DFT results

When CuGaSi2 (Cmmm, orthorhombic) is calculated with r2SCAN, the atomic volume is 16.9 Å³ per atom. When HfMnSn2 (Pnnm) is calculated with r2SCAN, the atomic volume is 20.4 Å³ per atom. We ran r2SCAN on Ag2RuF6 (P42/mnm) and found that its atomic volume is 15.6 Å³ per atom. We ran r2SCAN on Fe9Sn (Cmmm, orthorhombic) and found that its atomic volume is 12.6 Å³ per atom. We ran r²SCAN+rVV10 on Al2O2(CO3) (P21, monoclinic) and found that its atomic volume is 11.2 Å³ per atom. When niobium(III) oxide (C2/c, monoclinic) is calculated with r2SCAN, the atomic volume is 11.3 Å³ per atom. We ran r²SCAN+rVV10 on Ga2Te (P4/nmm) and found that its atomic volume is 23.6 Å³ per atom. We ran r2SCAN on NaLi4Sc6Cr3O6(CO3)10 (P-1, triclinic) and found that its atomic volume is 10.3 Å³ per atom.